DFT results

formula; space group; method; result
tantalum niobium oxide Ta12NbO33; No. 5; r²SCAN; "principal EFG component Vzz at the Nb site 7.86 ×10²¹ V/m²; EFG asymmetry parameter η at the Nb site 0.06; Nb quadrupolar coupling constant CQ (absolute value) 60.8 MHz; maximum niobium nuclear quadrupole resonance (NQR) frequency 10.1 MHz"
PbIBr; No. 62; r²SCAN+rVV10; "principal EFG component Vzz at the Br site 7.48 ×10²¹ V/m²; EFG asymmetry parameter η at the Br site 0.02; Br quadrupolar coupling constant CQ (absolute value) 55.8 MHz; maximum bromine nuclear quadrupole resonance (NQR) frequency 27.9 MHz"
Y2GeS5; No. 14; r²SCAN; "principal EFG component Vzz at the Ge site 6.59 ×10²¹ V/m²; EFG asymmetry parameter η at the Ge site 0.98; Ge quadrupolar coupling constant CQ (absolute value) 31.2 MHz; maximum germanium nuclear quadrupole resonance (NQR) frequency 4.78 MHz"
titanium vanadium oxide TiV7O12; No. 1; r²SCAN+U; "principal EFG component Vzz at the Ti site -1.37 ×10²¹ V/m²; EFG asymmetry parameter η at the Ti site 0.73; Ti quadrupolar coupling constant CQ (absolute value) 8.17 MHz; maximum titanium nuclear quadrupole resonance (NQR) frequency 1.65 MHz"
C4H8Cl2O2Sn; P21/c; r²SCAN+rVV10; "principal EFG component Vzz at the Sn site -48.9 ×10²¹ V/m²; EFG asymmetry parameter η at the Sn site 0.43"
C7H7IO3; P21/c; r²SCAN+rVV10; "principal EFG component Vzz at the I site 107 ×10²¹ V/m²; EFG asymmetry parameter η at the I site 0.02; I quadrupolar coupling constant CQ (absolute value) 1773 MHz; maximum iodine nuclear quadrupole resonance (NQR) frequency 532 MHz"
Y2RuAl3 intermetallic; No. 194; r²SCAN; "principal EFG component Vzz at the Al site -2.24 ×10²¹ V/m²; EFG asymmetry parameter η at the Al site 0.06; Al quadrupolar coupling constant CQ (absolute value) 7.94 MHz; maximum aluminum nuclear quadrupole resonance (NQR) frequency 2.38 MHz"
Hf3CP; No. 63; r²SCAN; "principal EFG component Vzz at the C site -0.57 ×10²¹ V/m²; EFG asymmetry parameter η at the C site 0.37; principal EFG component Vzz at the P site -3.18 ×10²¹ V/m²; EFG asymmetry parameter η at the P site 0.42"
MgBa3Te2O9; No. 164; r²SCAN; "principal EFG component Vzz at the Mg site 0.17 ×10²¹ V/m²; EFG asymmetry parameter η at the Mg site 0.00; Mg quadrupolar coupling constant CQ (absolute value) 0.803 MHz; maximum magnesium nuclear quadrupole resonance (NQR) frequency 0.241 MHz; principal EFG component Vzz at the Te site -10.3 ×10²¹ V/m²; EFG asymmetry parameter η at the Te site 0.00"
cesium titanium oxide Cs2Ti2O5; No. 12; r²SCAN; "principal EFG component Vzz at the Cs site -8.98 ×10²¹ V/m²; EFG asymmetry parameter η at the Cs site 0.93; Cs quadrupolar coupling constant CQ (absolute value) 0.745 MHz; maximum cesium nuclear quadrupole resonance (NQR) frequency 0.145 MHz; principal EFG component Vzz at the Ti site -1.80 ×10²¹ V/m²; EFG asymmetry parameter η at the Ti site 0.49"
CrSn2F6; P-1; r²SCAN+U+rVV10; "principal EFG component Vzz at the Cr site -3.19 ×10²¹ V/m²; EFG asymmetry parameter η at the Cr site 0.31; Cr quadrupolar coupling constant CQ (absolute value) 11.6 MHz; maximum chromium nuclear quadrupole resonance (NQR) frequency 5.87 MHz; principal EFG component Vzz at the Sn site -16.6 ×10²¹ V/m²; EFG asymmetry parameter η at the Sn site 0.09"
C16H8Cl2N6NiO4; No. 2; r²SCAN+rVV10; "principal EFG component Vzz at the Ni site -7.22 ×10²¹ V/m²; EFG asymmetry parameter η at the Ni site 0.19; Ni quadrupolar coupling constant CQ (absolute value) 28.3 MHz; maximum nickel nuclear quadrupole resonance (NQR) frequency 14.2 MHz; principal EFG component Vzz at the Cl site -9.73 ×10²¹ V/m²; EFG asymmetry parameter η at the Cl site 0.31"
chromium molybdenum fluoride CrMoF6; No. 148; r²SCAN+U; "principal EFG component Vzz at the Cr site -0.34 ×10²¹ V/m²; EFG asymmetry parameter η at the Cr site 0.00; Cr quadrupolar coupling constant CQ (absolute value) 1.22 MHz; maximum chromium nuclear quadrupole resonance (NQR) frequency 0.608 MHz; principal EFG component Vzz at the Mo site -0.79 ×10²¹ V/m²; EFG asymmetry parameter η at the Mo site 0.00"
C16H18N2S2; No. 14; r²SCAN+rVV10; "principal EFG component Vzz at the N site -8.42 ×10²¹ V/m²; EFG asymmetry parameter η at the N site 0.23; N quadrupolar coupling constant CQ (absolute value) 4.16 MHz; maximum nitrogen nuclear quadrupole resonance (NQR) frequency 3.36 MHz; principal EFG component Vzz at the S site 15.8 ×10²¹ V/m²; EFG asymmetry parameter η at the S site 0.48"
SrMg4Au; Pmma; r²SCAN; "principal EFG component Vzz at the Sr site 3.76 ×10²¹ V/m²; EFG asymmetry parameter η at the Sr site 0.57; Sr quadrupolar coupling constant CQ (absolute value) 27.8 MHz; maximum strontium nuclear quadrupole resonance (NQR) frequency 4.50 MHz"
Y2CSe; R3m; r²SCAN; "principal EFG component Vzz at the C site 0.24 ×10²¹ V/m²; EFG asymmetry parameter η at the C site 0.00; principal EFG component Vzz at the Se site 4.63 ×10²¹ V/m²; EFG asymmetry parameter η at the Se site 0.00"
Sc10RuAl3 intermetallic; No. 194; r²SCAN; "principal EFG component Vzz at the Ru site 14.3 ×10²¹ V/m²; EFG asymmetry parameter η at the Ru site 0.00; Ru quadrupolar coupling constant CQ (absolute value) 159 MHz; maximum ruthenium nuclear quadrupole resonance (NQR) frequency 47.8 MHz; principal EFG component Vzz at the Al site -1.47 ×10²¹ V/m²; EFG asymmetry parameter η at the Al site 0.22"
Sr5Sb2O2; No. 46; r²SCAN+rVV10; "principal EFG component Vzz at the Sb site -4.95 ×10²¹ V/m²; EFG asymmetry parameter η at the Sb site 0.29; Sb quadrupolar coupling constant CQ (absolute value) 65.0 MHz; maximum antimony nuclear quadrupole resonance (NQR) frequency 19.2 MHz"
SbAs2Se6; No. 15; r²SCAN+rVV10; "principal EFG component Vzz at the Sb site -1.33 ×10²¹ V/m²; EFG asymmetry parameter η at the Sb site 0.47; Sb quadrupolar coupling constant CQ (absolute value) 17.4 MHz; maximum antimony nuclear quadrupole resonance (NQR) frequency 5.03 MHz; principal EFG component Vzz at the As site -9.04 ×10²¹ V/m²; EFG asymmetry parameter η at the As site 0.17"
Ni6Cd2PbTe3O18; No. 176; r²SCAN+U; "principal EFG component Vzz at the Pb site 22.0 ×10²¹ V/m²; EFG asymmetry parameter η at the Pb site 0.00; principal EFG component Vzz at the Cd site -7.68 ×10²¹ V/m²; EFG asymmetry parameter η at the Cd site 0.00; principal EFG component Vzz at the Ni site -2.27 ×10²¹ V/m²; EFG asymmetry parameter η at the Ni site 0.33"
TiMnSn intermetallic; No. 194; r²SCAN; "principal EFG component Vzz at the Ti site -1.65 ×10²¹ V/m²; EFG asymmetry parameter η at the Ti site 0.00; Ti quadrupolar coupling constant CQ (absolute value) 9.85 MHz; maximum titanium nuclear quadrupole resonance (NQR) frequency 2.11 MHz; principal EFG component Vzz at the Mn site 3.09 ×10²¹ V/m²; EFG asymmetry parameter η at the Mn site 0.00"
rubidium lead bromide RbPb3Br7; No. 12; r²SCAN+rVV10; "principal EFG component Vzz at the Rb site -4.31 ×10²¹ V/m²; EFG asymmetry parameter η at the Rb site 0.12; Rb quadrupolar coupling constant CQ (absolute value) 13.9 MHz; maximum rubidium nuclear quadrupole resonance (NQR) frequency 6.97 MHz"
Pd6GeBi2; No. 71; r²SCAN; "principal EFG component Vzz at the Ge site 3.73 ×10²¹ V/m²; EFG asymmetry parameter η at the Ge site 0.98; Ge quadrupolar coupling constant CQ (absolute value) 17.7 MHz; maximum germanium nuclear quadrupole resonance (NQR) frequency 2.70 MHz; principal EFG component Vzz at the Bi site -27.1 ×10²¹ V/m²; EFG asymmetry parameter η at the Bi site 0.95"
francium copper cobalt sulfide FrCuCoS2; No. 119; r²SCAN; "principal EFG component Vzz at the Fr site -17.0 ×10²¹ V/m²; EFG asymmetry parameter η at the Fr site 0.01; principal EFG component Vzz at the Cu site 0.94 ×10²¹ V/m²; EFG asymmetry parameter η at the Cu site 0.01; Cu quadrupolar coupling constant CQ (absolute value) 5.01 MHz; maximum copper nuclear quadrupole resonance (NQR) frequency 2.51 MHz"